Computed values

monoclinic Al4NiFeMn2 (C2/m) | r2SCAN meta-GGA | net magnetization 0.00 μB per atom
orthorhombic ThLi2Te3(0 1 0) slab (Fddd), slab: large | the study of adsorption in HSE06 (starting from r2SCAN's structures) | energy of adsorption of CO from the Heyd–Scuseria–Ernzerhof (HSE06) functional -0.50 eV